Calculated properties

the study of doping limits (r²SCAN+rVV10, against HSE06's band edges) gives BiAsS3 (space group #62) an n-type pinning energy below the CBM of 0.601 eV.